[EAM (force field)] Al7Cu (space group C2/m, No. 12), under biaxial strain of -1.2% in the (001) plane: energy difference ΔE with respect to the unstrained lattice = 3.542 meV/atom, average in-plane stress (tensile positive) = -3.279 GPa
[HSE06@PBE] Hg2CdTe3 (space group C2), -1.2% biaxial strain in the (001) plane: theoretical E_g = 1.09 eV